DFT results

* Mo1 W2 (space group I4/mmm), (110) surface, 11.1 Å film: DFT (PBEsol) surface energy 3.47 J/m²
* Ni2 O6 Sr1 Te1 (space group R3), neutral Va_Ni center (site 2 of 2), 40-atom cell: r²SCAN0 calculated widest gap near the Fermi level 2.689 eV, calculated gap between filled and empty levels 1.027 eV, net spin moment of the cell 0.000 μB, largest spin moment on one atom 1.774 μB
* Au2 Ni1 Pd3 Zn2 (space group Fmmm): DFT (r2SCAN) density 12.77 g/cm³, mean distance to the nearest neighbour 2.694 Å, lattice constant a 7.586 Å, lattice constant b 7.652 Å, lattice constant c 8.088 Å, mean distance from Ni to its 12 nearest neighbours 2.750 Å
* Mg3Ir2Cu (space group Cmmm), (100) surface, 6.4 Å film: DFT (LDA) work function 4.08 eV
* Ag1 Ca1 La1 Si3 (space group Fmmm): AM05 density of states within about 0.4 eV of the Fermi level 0.366 states/eV per atom
* As1 La1 Se1 Sr1 (space group R3m), Bi_Se center, 1 in 7: HLE17 (remark: doubtful) net spin moment of the cell 0.997 μB
* C6 Nb2 Sc3 Ta1 (space group C2/m): DFT (r2SCAN) density of states within about 0.4 eV of the Fermi level 0.145 states/eV per atom
* La3BiO6 (space group R-3): r²SCAN+D3(BJ) calculated widest gap near the Fermi level 3.115 eV, calculated gap between filled and empty levels 3.115 eV